1. ordered Sn₀.₇₅Ge₀.₂₅O₂ (P2, monoclinic), +2% [010] uniaxial strain, lateral dimensions fixed: GGA-PBE CBM effective mass 0.11 mₑ
2. ScSnSe₂I (I-4m2, tetragonal): revPBE volume per atom 35 Å³ per atom
3. Zn₆SeTe₅ (P3m1, trigonal), uniaxially strained by -1% along [1-100]: GGA-PBE calculated band-gap energy 0.7 eV
4. BST 50/50 (Amm2, orthorhombic): GGA-PBEsol CBM effective mass 0.63 mₑ